DFT results

NF₃ on θ = 0.25 ML O (hcp hollows, 2×2) on Ru(0001), coverage 0.99 per nm², intact
functional: rev-vdW-DF2
remark: not checked against measurements; at best metastable, as a reacted form is lower in r2SCAN+rVV10
electronic adsorption energy ΔE_ads, exothermic negative: -0.52 eV